First-principles data

Compound & Space group & System & Theory & S LVM energy (lowest of 3 modes, fixed host) [meV] & S LVM energy (middle of 3 modes, fixed host) [meV] & Highest vibrational mode energy ħω of S (host atoms fixed) [meV] \\
\hline
tantalum(III) nitride & P-62m & one S atom captured by the N monovacancy, S coordination: 5 Ta + 2 N & r2SCAN meta-GGA & 56 & 61 & 63 \\
elemental tantalum & P42/mnm & S–vacancy complex, most stable of the nonequivalent Ta vacancy sites, S neighboring 8 Ta & r2SCAN meta-GGA & 23 & 30 & 32 \\